Simulation summary

Crystal  Case  Functional  Remark  (+4/+3) charge transition level above the VBM of amorphous InGaZnO4 [eV]
Ga vacancy with 2 added H near the amorphous SiO2/amorphous InGaZnO4 interface  2.6 Å into the a-InGaZnO4 from interface 1  r²SCAN  one site in one model; a metastable level in HSE06; the glass itself may hold the carrier; includes a wider rearrangement of the stack; an unsure charge correction; the same calculation in HSE06 missed its lab check  0.45